La2CuSbSe5 (Pnma, #62); r2SCAN+rVV10; crystal density 6.33 g/cm^3; energy above the lowest-energy combination of other phases 34 meV atom⁻¹; atomization energy per atom 4.60 eV atom⁻¹
Th3As4 (thorium arsenide) (I-43d, #220); r2SCAN+rVV10; crystal density 9.45 g/cm^3; atomization energy per atom 6.01 eV atom⁻¹
LaGaTeO6 (P312); DFT-r2SCAN; crystal density 5.96 g/cm^3; energy above the lowest-energy combination of other phases -32 meV atom⁻¹; atomization energy per atom 5.14 eV atom⁻¹
Ba2Ta8Nb7O32 (barium tantalum niobium oxide) (R3, #146); DFT-r2SCAN; crystal density 7.65 g/cm^3; atomization energy per atom 7.16 eV atom⁻¹; D(E_F) 0.12 per eV per atom